DFT results

We ran HSE06 on r2SCAN geometries on an O atom (bonded to 1 In and 2 Ga; to 2 Ga without the defect; 2.88 Å from the defect) at interstitial H (charge -1; as H on metal; nearest metals In at 1.8 Å, Ga at 2.5 Å, Ga at 2.7 Å, Ga at 2.9 Å and Ga at 3.0 Å) in indium gallium oxide (amorphous, 1 In per 5 Ga) (remark: such values missed their lab check; a learned potential made the glass; usually not the lowest form at this charge; the sign means little, as η is near 1) and found that its C_Q (e²qQ/h) of ¹⁷O is -4.18 MHz.
When an O atom (bonded to 4 In; 3.95 Å from the defect) at an O vacancy holding one H (charge +1; as H on metal; the missing O was bonded to 4 In; nearest metals In at 2.0 Å, In at 2.2 Å, In at 2.2 Å, In at 2.3 Å and Ga at 3.3 Å) in amorphous multicomponent oxide with In, Ga and Zn cations in a mole ratio of 3:2:1 is calculated with LAK on r2SCAN geometries (remark: such values missed their lab check; a learned potential made the glass), the C_Q (e²qQ/h) of ¹⁷O is 2.39 MHz.